{"compound": "Ru(0001) at zero adsorbate coverage", "system": "etch step CHF3(g) → CHF2 (on 2 Ru) + F (on 1 Ru) (CHF3 breaking its C-F bond), 1.01 nm^2 surface supercell", "method": "r2SCAN+rVV10", "remark": "its electronic state is in doubt", "r(F-C) at the TS, bond broken [Å]": 2.28, "lower bound on the imaginary frequency of the transition state [cm^-1]": 155}
{"compound": "α-In₂Se₃-type monolayer In₂SSe₂ (S-In-Se-In-Se, bottom to top)", "system": "polar form = fourfold metal below, uniform switching path, fixed lattice constants", "method": "r²SCAN", "remark": "not checked against measurements", "energy barrier to reverse the polar form [meV per 5-atom cell]": 47.71, "energy barrier for back-switching from the reversed polarization [meV per 5-atom cell]": 41.01}
{"compound": "Ta(110) (clean surface)", "system": "ordered monolayer of the phosphonic acid C7H9O3P (R-PO(OH)2 → RPO3H* + ½ H2, R = benzyl), molecular coverage 5.21 nm⁻², 2 per periodic cell", "method": "rev-vdW-DF2", "remark": "this kind of calculation missed its lab check", "z_max(molecules) − z_max(uncoated surface), excluding H atoms [Å]": 8.4}
{"compound": "zinc-blende GaP", "space_group": "F-43m", "system": "Mg on Ga's site next to S on P's site, charge 0, atom: S with 3 Ga at 2.41 Å and 1 Mg at 2.47 Å, part of the defect", "method": "HSE06 ΔSCF on r2SCAN geometries", "remark": "such values missed their lab check, which had only other elements; one k-point can split like atoms by about 0.3 eV", "ΔEB(S 2p) relative to S_P (q = +1) [eV]": -0.48}
{"compound": "TiCl₄* → TiCl₃* + Cl* on Si-terminated C54-TiSi₂(111) with preadsorbed N(CH₃)₂ at 3.7 nm⁻²", "system": "cell cross-section 1.36 nm^2", "method": "r2SCAN+rVV10//rev-vdW-DF2", "remark": "the same calculation in rev-vdW-DF2 missed its lab check on clean surfaces' barriers; the surface itself rearranges; the layer rearranges into a higher form than its reference, and a lower one may exist; it binds differently on the clean surface", "transition-state destabilization relative to the clean surface, both energies referenced to the gas (positive = less stable) [eV]": 0.94}
{"compound": "bare Mo(110)", "system": "surface Mo atom (bonded to 10 Mo, and to I and Ti of the adsorbate; 0.1 Å above the adsorbate-free surface's top heavy atom; one of 2 alike) beside intact adsorbed TiI4, coverage 0.89 per nm²", "method": "RPBE ΔSCF on r2SCAN+rVV10 geometries", "remark": "its lab check passed, but had no case like this; partly dissociated, with a bond stretched by over 18%; at best metastable, as a reacted form is lower", "binding energy of the Mo 3d5/2 photoemission line (zero at the Fermi level, calibrated using one measured line) [eV]": 227.77, "Mo 3d5/2 BE shift from the substrate signal [eV]": -0.12}
{"compound": "α-cristobalite SiO2(101) with 4.9 single silanols per nm²", "system": "C atom (in C6H18MoN3; bonded to 3 H and N; one of 6 alike) of the adsorbed product of the step O-H* + Mo(NMe2)4 → O-Mo(NMe2)3* + HNMe2, coverage 0.61 per nm²", "method": "r2SCAN ΔSCF on r2SCAN+rVV10 geometries", "remark": "not checked against measurements; the product may have lower forms", "C 1s core-level shift (CLS) vs. C bonded to 3 H and N in gas-phase Mo(NMe2)4 [eV]": 0.38, "initial-state part of the C 1s shift (relative to C bonded to 3 H and N in gaseous Mo(NMe2)4) [eV]": 0.84, "final-state (screening) part of the C 1s shift (relative to C bonded to 3 H and N in gaseous Mo(NMe2)4) [eV]": -0.46}
{"compound": "hydroxylated wurtzite ZnO(10-10), with 3.0 terminal OH, 3.0 bridging OH and 3.0 H2O per nm²", "system": "reaction O-H* + InMe3 → O-InMe2* + CH4 (first ligand exchange), 1.34 nm² cell", "method": "transition-state theory on r2SCAN+rVV10", "remark": "this method missed its lab check on barriers", "base-10 logarithm of the per-site rate (s⁻¹, per free site) of barrier crossing from the gas at 1 Torr and 300 °C": 4.4, "base-10 logarithm of the per-site rate (s⁻¹, per free site) of barrier crossing from the gas at 1 Torr and 400 °C": 3.8}
{"compound": "C₂H₆(ads) → 2 CH₃(ads) on Mo₅Si₃(110) with Si termination", "method": "harmonic transition-state theory on RPBE//rev-vdW-DF2", "remark": "the reactant is unbound in this method, so this means little", "log10 of the forward rate constant in s⁻¹ at 200 °C": -13.0, "log10 of the forward rate constant in s⁻¹ at 300 °C": -8.5, "log10 of the forward rate constant in s⁻¹ at 400 °C": -5.3}
{"compound": "reactant complex of the gas-phase ligand exchange Ni(acac)2 + SiH(CH3)3 → NiH(acac) + Si(CH3)3(OC(CH3)(CHC(CH3)(O)))", "system": "triplet; acac: acetylacetonate", "method": "PBE0-D3(BJ)//ωB97X-D3(BJ)", "remark": "not checked against measurements; a ground state's spin is unsure", "enthalpy change from the free reactants at 298 K [kJ mol⁻¹]": -27.7}
{"compound": "a-InZnO (In:Zn = 5:1)", "system": "In atom (bonded to 5 O; 3.67 Å from the defect) at interstitial H (charge -1; as H on metal; nearest metals Zn at 1.8 Å, In at 2.0 Å, In at 3.3 Å, In at 3.3 Å and In at 3.4 Å)", "method": "r²SCAN", "remark": "such values missed their lab check, which had only other elements; a learned potential made the glass; usually not the lowest form at this charge", "QCC C_Q for In-115 [MHz]": 309, "asymmetry parameter of the nuclear quadrupole interaction": 0.51}
{"compound": "4H-SiC", "space_group": "P63mc", "system": "B on C's site next to Mg on Si's site, on the quasi-cubic site of C and the quasi-cubic site of Si, net spin 2 μB at charge +1 and 1 μB at charge 0, in a metastable form at charge 0", "method": "HSE06", "remark": "one charge is never the lowest (negative U); from an extrapolated curve; such barriers missed their lab check, and real ones can be far lower", "classical barrier to electron trapping by the defect in charge state +1, from configuration-coordinate curves [eV]": 0.16}